DFT-PBEsol gives ReCrB2 in Amm2 a density of states within about 0.2 eV of the Fermi energy of 0.599 states/eV per atom and an average Fermi velocity of 4.345 10⁵ m/s.